First-principles data

Rb5I3BrCl (space group Imm2, #44) was studied in r2SCAN+rVV10, where its crystal density equals 3.47 g cm⁻³, its energy above the lowest-energy combination of other phases equals 16 meV/atom and its E_coh equals 2.99 eV atom⁻¹.